Calculated properties

hexagonal La₃UO₆Cl₃ (P6₃/m) / r²SCAN / ratio of bulk to shear moduli (K/G) 2.01 / v_l 4.66 km/s / S-wave velocity V_S 2.55 km/s / average sound velocity 2.84 km/s / Debye temperature 328 K / minimum phonon thermal conductivity 0.82 W/m-K
NaInGa2I4 (P2/m) / HSE / computed smallest direct band-gap energy E_g,dir 1.53 eV / computed E_g (with SOC) 1.47 eV / computed direct gap E_g,dir with spin-orbit coupling included 1.47 eV
monoclinic KOH (P2₁/c) / r²SCAN / heat of formation -1.44 eV per atom [experiment: KOH (P21/m): formation enthalpy = -1.47 eV/atom (298 K)]
hexagonal Ca₃AgAl₃Sn₂ (P6̄2m) / r²SCAN / shear modulus G 41.6 GPa / elastic modulus 100 GPa / Poisson's ratio (μ) 0.20 / density 4.31 g cm⁻³ / inverse volume compressibility 56.1 GPa / elastic anisotropy index Aᵁ 0.21